{"formula": "Sc2Fe3Cu", "sg": "P63/mmc", "xc": "r²SCAN+rVV10", "DOS within ~0.4 eV of EF [states/eV per atom]": 0.812, "spin polarisation near the Fermi level [%]": -46.38, "largest single-site spin moment (m_max) [Bohr magnetons]": 2.587}
{"formula": "RuVTiSi2", "sg": "Pmc2_1, orthorhombic", "xc": "DFT-r2SCAN", "DOS within ~0.4 eV of EF [states/eV per atom]": 0.748}
{"formula": "NiTaSi", "sg": "R-3m, rhombohedral", "case": "zinc on the silicon site (ZnSi), 1 in 8", "xc": "DFT-r2SCAN", "DOS within ~0.4 eV of EF [states/eV per atom]": 0.539}
{"formula": "Ir3Fe", "sg": "Pm-3m, cubic", "case": "germanium on the iron site (GeFe), 1 in 8", "xc": "BEEF-vdW", "DOS within ~0.4 eV of EF [states/eV per atom]": 1.111, "spin polarisation near the Fermi level [%]": 18.96, "net spin magnetization integrated over the cell [Bohr magnetons]": 22.12, "largest single-site spin moment (m_max) [Bohr magnetons]": 2.800}
{"formula": "L10 AlMn", "case": "magnesium on the manganese site (MgMn), 1 in 16", "xc": "r²SCAN+rVV10", "DOS within ~0.4 eV of EF [states/eV per atom]": 0.521, "spin polarisation near the Fermi level [%]": -34.60, "net spin magnetization integrated over the cell [Bohr magnetons]": 40.88, "largest single-site spin moment (m_max) [Bohr magnetons]": 3.066}
{"formula": "Pd2Te3", "sg": "R-3m", "xc": "r²SCAN+SOC", "DOS within ~0.4 eV of EF [states/eV per atom]": 0.536}
{"formula": "BiTi3", "sg": "C2/c, monoclinic", "case": "hafnium on the titanium site (HfTi) (10-fold site), 1 in 24", "xc": "N12", "DOS within ~0.4 eV of EF [states/eV per atom]": 1.160}
{"formula": "Cd4SSe3", "sg": "C2/m", "xc": "HISS", "remark": "doubtful: the average over energy may be far from the value at the Fermi level itself, and can even change the other way", "DOS within ~0.4 eV of EF [states/eV per atom]": 0.027}
{"formula": "Al5N4As", "sg": "Cm, monoclinic", "case": "selenium on the nitrogen site (SeN) (site 1 of 2), 1 in 12", "xc": "DFT-HSE06", "DOS within ~0.4 eV of EF [states/eV per atom]": 0.073}
{"formula": "BiBaO3", "sg": "P-1, triclinic", "case": "tin on the bismuth site (SnBi) (site 2 of 2), 1 in 6", "xc": "DFT-PBEsol", "DOS within ~0.4 eV of EF [states/eV per atom]": 0.121}
{"formula": "InAgAuPd", "sg": "I-4m2, tetragonal", "case": "platinum on the palladium site (PtPd), 1 in 8", "xc": "vdW-DF3-opt2", "DOS within ~0.4 eV of EF [states/eV per atom]": 0.362}
{"formula": "Nb2CuAl3", "sg": "P63/mmc", "xc": "revTPSS", "DOS within ~0.4 eV of EF [states/eV per atom]": 0.361}